First-principles data

| Compound | System | Theory | Remark | Transition level above valence band of 4H-SiC (+3/+2) [eV] |
|---|---|---|---|---|
| O on C's site with added H near the interface of nitrided SiO2 on the polar faces of 4H-SiC | 6.8 Å into 4H-SiC from interface 1, Si face (0001) of 4H-SiC against nitrided SiO$_{2}$ | HSE06 | one site in one model; a metastable level; the passivant doesn't stay bonded at the defect; this method missed its lab check | 1.58 |